Computed values

Within DFT-LDA, Hf2ZrAu3Ag3Zn3 (space group Imm2) (remark: doubtful: it includes the strain energy of another functional's geometry) is found to have an E_mix (ref. HfAuAgZn and ZrAuAgZn, both F4̄3m) of -1.027 meV atom⁻¹.